Simulation summary

1. InGaZnO<sub>4</sub> (amorphous, quench rate = 270 K/ps), O atom (of a hydroxyl; neighbours Ga at 1.93 Å (which has 4 O), Zn at 2.00 Å (4 O), Ga at 2.29 Å (5 O); H at 0.968 Å; 0.97 Å from the defect) at interstitial H (charge +1; as a hydroxyl; nearest metals Ga at 2.5 Å, Zn at 2.5 Å, Ga at 2.7 Å, Ga at 3.4 Å and In at 3.4 Å), broadening of 1 eV, energy axis shifted so the ZnO peak matches experiment: LAK with a full core hole on r²SCAN geometries (remark: not checked against measurements; a learned potential made the glass) cross section at the 1st of 2 maxima in the O K-edge NEXAFS spectrum 1.40 Mb, maximum cross-section σ<sub>max</sub> of O K-edge absorption peak 2 of 2 0.66 Mb
2. amorphous In-Zn oxide (In:Zn = 5:1), O atom (neighbours In at 2.10 Å (which has 5 O), In at 2.13 Å (6 O), Zn at 2.14 Å (5 O), In at 2.18 Å (5 O)), defect-free, quenched sample 7, 1 eV broadening, energy scale calibrated to ZnO's measured peak: LAK with a full core hole on r²SCAN geometries (remark: not checked against measurements; a learned potential made the glass) cross section at the 1st of 4 maxima in the O K-edge NEXAFS spectrum 0.91 Mb, maximum cross-section σ<sub>max</sub> of O K-edge absorption peak 2 of 4 0.81 Mb, O K-edge XANES intensity at the top of peak 3 of 4 (as a cross section) 0.70 Mb, σ<sub>peak</sub> (O K-edge, peak 4 of 4) 0.46 Mb
3. amorphous In-Ga-Zn oxide (In:Ga:Zn = 3:1:1), O atom (of a hydroxyl; neighbours In at 2.27 Å (which has 5 O), In at 2.28 Å (5 O), In at 2.29 Å (6 O); H at 0.967 Å; 0.97 Å from the defect) at interstitial H (charge +1; as a hydroxyl; nearest metals In at 2.5 Å, Ga at 2.6 Å, In at 2.7 Å, In at 2.7 Å and In at 2.7 Å), 1 eV broadening, energy scale calibrated to ZnO's measured peak: LAK with a full core hole on r²SCAN geometries (remark: not checked against measurements; a learned potential made the glass) cross section at the 1st of 3 maxima in the O K-edge NEXAFS spectrum 1.33 Mb, maximum cross-section σ<sub>max</sub> of O K-edge absorption peak 2 of 3 0.91 Mb, O K-edge XANES intensity at the top of peak 3 of 3 (as a cross section) 0.65 Mb
4. amorphous Ga-Zn oxide (Ga:Zn = 2:1), O atom (neighbours Ga at 1.84 Å (which has 5 O), Ga at 1.88 Å (4 O), Zn at 1.96 Å (4 O)), defect-free, quenched sample 7, 1 eV broadening, energy scale calibrated to ZnO's measured peak: LAK with a full core hole on r²SCAN geometries (remark: not checked against measurements; a learned potential made the glass) cross section at the 1st of 3 maxima in the O K-edge NEXAFS spectrum 1.03 Mb, maximum cross-section σ<sub>max</sub> of O K-edge absorption peak 2 of 3 0.94 Mb, O K-edge XANES intensity at the top of peak 3 of 3 (as a cross section) 0.37 Mb
5. non-crystalline In-Zn oxide of metal composition In:Zn = 2:1, O atom (neighbours In at 2.11 Å (which has 5 O), In at 2.16 Å (5 O), In at 2.19 Å (6 O), In at 2.31 Å (6 O); 2.42 Å from the defect) at an O vacancy (charge 0; the missing O was bonded to 4 In; nearest metals In at 2.0 Å, In at 2.0 Å, In at 2.5 Å, In at 2.6 Å and In at 3.3 Å), broadening of 1 eV, energy axis shifted so the ZnO peak matches experiment: r²SCAN with a full core hole (remark: not checked against measurements; a learned potential made the glass; it may ionize in a larger cell; includes a lasting rearrangement of the glass) cross section at the 1st of 3 maxima in the O K-edge NEXAFS spectrum 0.92 Mb, maximum cross-section σ<sub>max</sub> of O K-edge absorption peak 2 of 3 0.68 Mb, O K-edge XANES intensity at the top of peak 3 of 3 (as a cross section) 0.84 Mb
6. non-crystalline Ga-Zn oxide of metal composition Ga:Zn = 5:1, O atom (neighbours Ga at 1.82 Å (which has 4 O), Ga at 1.87 Å (4 O), Ga at 2.06 Å (5 O)), sample 3, generated by quenching, no defect introduced, smeared by 1 eV, energy axis anchored to the peak position measured for ZnO: LAK with a full core hole on r²SCAN geometries (remark: not checked against measurements; a learned potential made the glass) cross section at the 1st of 2 maxima in the O K-edge NEXAFS spectrum 1.12 Mb, maximum cross-section σ<sub>max</sub> of O K-edge absorption peak 2 of 2 1.03 Mb
7. non-crystalline In-Zn oxide of metal composition In:Zn = 1:5, O atom (neighbours Zn at 1.86 Å (which has 4 O), Zn at 1.90 Å (4 O), Zn at 1.91 Å (5 O)), defect-free melt-quenched model 6, after rearrangement to a lower-energy configuration, 1 eV broadening, energies calibrated against the measured peak of ZnO: r²SCAN with a full core hole (remark: not checked against measurements; a learned potential made the glass) cross section at the 1st of 3 maxima in the O K-edge NEXAFS spectrum 0.91 Mb, maximum cross-section σ<sub>max</sub> of O K-edge absorption peak 2 of 3 0.76 Mb, O K-edge XANES intensity at the top of peak 3 of 3 (as a cross section) 0.43 Mb
8. amorphous In-Ga-Zn-O (In:Ga:Zn = 3:2:1), O atom (neighbours Zn at 1.98 Å (which has 4 O), In at 2.11 Å (6 O), In at 2.12 Å (5 O), Zn at 2.21 Å (5 O)), sample 6, generated by quenching, no defect introduced, smeared by 1 eV, energy axis anchored to the peak position measured for ZnO: r²SCAN with half a core hole (remark: not checked against measurements; a learned potential made the glass) cross section at the 1st of 4 maxima in the O K-edge NEXAFS spectrum 0.84 Mb, maximum cross-section σ<sub>max</sub> of O K-edge absorption peak 2 of 4 0.94 Mb, O K-edge XANES intensity at the top of peak 3 of 4 (as a cross section) 0.68 Mb, σ<sub>peak</sub> (O K-edge, peak 4 of 4) 0.63 Mb
9. non-crystalline In-Ga oxide of metal composition In:Ga = 1:5, O atom (neighbours Ga at 1.82 Å (which has 4 O), Ga at 1.90 Å (5 O), Ga at 1.92 Å (5 O)), sample 8, generated by quenching, no defect introduced, smeared by 1 eV, energy axis anchored to the peak position measured for ZnO: LAK with a full core hole on r²SCAN geometries (remark: not checked against measurements; a learned potential made the glass) cross section at the 1st of 2 maxima in the O K-edge NEXAFS spectrum 0.86 Mb, maximum cross-section σ<sub>max</sub> of O K-edge absorption peak 2 of 2 1.24 Mb
10. amorphous In-Ga-Zn-O (In:Ga:Zn = 1:4:1), O atom (neighbours Ga at 1.82 Å (which has 4 O), Ga at 1.88 Å (5 O), Zn at 2.06 Å (5 O)), sample 8, generated by quenching, no defect introduced, smeared by 1 eV, energy axis anchored to the peak position measured for ZnO: r²SCAN with a full core hole (remark: not checked against measurements; a learned potential made the glass) cross section at the 1st of 2 maxima in the O K-edge NEXAFS spectrum 1.20 Mb, maximum cross-section σ<sub>max</sub> of O K-edge absorption peak 2 of 2 1.00 Mb